[DFT (PBEsol)] α-cristobalite SiO2(101) with 4.9 single silanols per nm², band of the O-H stretch of weakly hydrogen-bonded OH bonded to Si (the lower in wavenumber of 2 such; one mode per cell) at the reacting site after the step O-SiMe3* + ZnEt2 → O-ZnEt* + SiMe3Et (earlier: SiMe3(NMe2) binds at O-H and loses NMe2 as HNMe2), 1.6 nm² cell (remark: such values missed their lab check in r2SCAN+rVV10; the product may have lower forms): band position (harmonic approximation) = 3496 1/cm